{"compound": "orthorhombic Nb2S3Te", "space_group": "Pmn21", "system": "2D sheet, thickness 1 layer", "method": "DFT (PBEsol)", "D(E) averaged from about 0.2 eV below to about 0.2 eV above EF [states/eV per atom]": 0.783}
{"compound": "rock-salt tin monoarsenide(110) surface", "system": "thickness t = 8.1 Å", "method": "DFT (PBEsol)", "mean NN distance [angstrom]": 2.721, "film thickness (nucleus to nucleus) [angstrom]": 6.859, "shortest interatomic distance d_min [angstrom]": 2.709}
{"compound": "trigonal GaInN2", "space_group": "P3m1", "system": "N(i)[0], 36-atom supercell, referenced to the pure elements", "method": "DFT (PBEsol)", "E_form [eV]": 3.07}
{"compound": "Ag2Ti2SiGe", "space_group": "Pmn21", "system": "neutral Si-on-Ag antisite (next to 2 Ag, 3 Ge, 1 Si and 6 Ti), 24-atom cell", "method": "DFT (r2SCAN)", "average outward relaxation of the first-neighbor shell around the defect [angstrom]": -0.053, "largest displacement magnitude among host-lattice atoms [angstrom]": 0.166}
{"compound": "Bi2InSbTe6", "space_group": "Pm", "method": "MACE-MPA-0+D3(BJ) (machine-learned potential)", "remark": "without LO-TO splitting", "highest phonon wavenumber at q = 0 (without LO–TO splitting) [1/cm]": 158}
{"compound": "monoclinic SiGe", "space_group": "Cm", "system": "V(Ge)[0] (site 5 of 6), 36-site supercell, μ_Ge at the Ge-rich limit", "method": "PET-OMAD-S (machine-learned potential)", "E_form [eV]": 2.86}
{"compound": "monoclinic InGaAlN3", "space_group": "Cm", "system": "Pb(In) (site 2 of 2), 1-in-6 replacement", "method": "DFT (PBE)", "lattice constant a [angstrom]": 12.34, "lattice parameter b [angstrom]": 3.294, "c [angstrom]": 7.829, "mean dopant-site bond length (CN = 4) [angstrom]": 2.299, "change in average atomic volume [%]": 1.358}
{"compound": "tetragonal AlGaN2(100) surface", "space_group": "P-4m2", "system": "thickness t = 7.9 Å", "method": "PET-OMat-S (machine-learned potential)", "surface energy σ [J m-2]": 2.00}